DFT results

yttrium-doped tetragonal HfO₂ (space group P42/nmc) with Y on 6.25% of its cation sites and compensating vacancies on 1.56% of its O sites, in-plane lattice fixed to the polar phase's (111) plane at +1% biaxial strain, most stable orientation of this phase, one Hf₃₀Y₂O₆₃ special quasirandom structure
functional: DFT (PBEsol)
remark: the same calculation in r2SCAN+rVV10 missed its lab check; the tetragonal cell is distorted, and is tetragonal only on average
energy relative to the polar orthorhombic Pca2_1 film: 29.3 meV per formula unit

monoclinic (P21/c) HfO2 with Al on 12.5% of the cation sites and compensating vacancies on 3.12% of the O sites, clamped to the polar phase's (001) plane at +2% biaxial strain, in its own lowest orientation, one quasi-random Hf28Al4O62 cell
functional: DFT-LDA
remark: not checked against measurements; a more distorted form of the stress-free polar phase is lower
energy relative to the polar orthorhombic Pca2_1 film: -78.1 meV per formula unit